Rb2TiF5 (space group Immm) by r²SCAN+U => magnetization M 0.00 μB/atom
tetragonal Mg-Hf-Cu compound MgHfCu₂ (space group P4/mmm) by r²SCAN => magnetization M 0.08 μB/atom
tetragonal Hf-Pd-Zn compound Hf₄PdZn₃ (space group P4/mmm) by r²SCAN => magnetization M 0.08 μB/atom
monoclinic Cu₂NpSb₂O₄Se₂ (space group C2/m) by r²SCAN => magnetization M 0.27 μB/atom
CaV2O4 (space group C2221) by r²SCAN+U => magnetization M 0.00 μB/atom
Eu2(CN2)F2 (space group P-3m1) by r²SCAN => magnetization M 2.00 μB/atom
orthorhombic copper nickel manganese oxide (CuNiMnO₄) (space group Imma) by r²SCAN+U => magnetization M 0.57 μB/atom
Ce3Os4Ge13 (space group P42mc) by r²SCAN => magnetization M 0.00 μB/atom